compound	case	method	remark	result
H elimination from adsorbed Rh(hfac)(CO)$_2$, Rh(hfac)(CO)$_2$* → Rh(CF$_3$C(O)CC(CF$_3$)O)(CO)$_2$* + H*, on Rh(111) at a CH$_3$ precoverage of 2.5 nm⁻²	1.57 nm² cell, hfac: hexafluoroacetylacetonate	rev-vdW-DF2	this method missed its lab check on clean surfaces' barriers; the search may have missed a lower arrangement of the layer	activation barrier from the adsorbed reactant 1.48 eV; energy of the transition state relative to the gas-phase reactant -1.98 eV; energy of the transition state less that on the clean surface, both relative to the gas 0.04 eV
reaction Ru(dmbd)(CO)3* → Ru(CO)3* + dmbd* on Ru(10-15) precovered with 1.2 dmbd per nm²	1.69 nm² cell, dmbd: 2,3-dimethylbutadiene	r²SCAN+rVV10//rev-vdW-DF2	the same calculation in rev-vdW-DF2 missed its lab check on clean surfaces' barriers; an adsorbed state may be short-lived	activation barrier from the adsorbed reactant 0.33 eV
surface reaction IrCl(CO)$_3$_ads → IrCl(CO)$_2$_ads + CO_ads on Ir(111) with a Cl precoverage of 6.8 × 10¹⁴ atoms/cm²	1.03 nm² cell	rev-vdW-DF2	this method missed its lab check on clean surfaces' barriers; the layer rearranges into a higher form than its reference, and a lower one may exist	activation barrier from the adsorbed reactant 0.45 eV; energy of the transition state relative to the gas-phase reactant -1.28 eV; energy of the transition state less that on the clean surface, both relative to the gas 2.03 eV
reaction MoCp2Cl2* → Mo(cyclo[CCHCHCHCH])CpCl2* + H* on Mo(110) precovered with 14.3 Zn per nm²	1.75 nm² cell	r²SCAN+rVV10//rev-vdW-DF2	the same calculation in rev-vdW-DF2 missed its lab check on clean surfaces' barriers; the barrier may be too high, as the path starts above the reactants' lowest state	activation barrier from the adsorbed reactant 1.08 eV; energy of the transition state relative to the gas-phase reactant -0.43 eV